Simulation summary

Task: estimate the r²SCAN result for Ru2CeC2 in Fddd.
Answer: energy of formation -0.2 eV per atom

Q: What does r²SCAN give for ScZrV2Ge2 in P4mm?
A: The energy of formation is -0.7 eV per atom.